Simulation summary

InNbCl3 (R-3) / r2SCAN+rVV10 / heat of formation: -1.30 eV atom⁻¹
Rb3Au3Zn4 (P-3m1, no. 164), (0001) face / DFT (r2SCAN) / surface formation energy: 0.28 J m-2